Computed values

[r²SCAN] low-density amorphous InGaZnO₄ (4.75 g/cm³), 24 Zn atoms, defect-free, melt-quenched sample 3 (remark: such values missed their lab check; a learned potential made the glass): mean absolute C_Q(⁶⁷Zn) (all sites) = 25.4 MHz, mean absolute ⁶⁷Zn C_Q of the 22 ZnO4 sites = 25.0 MHz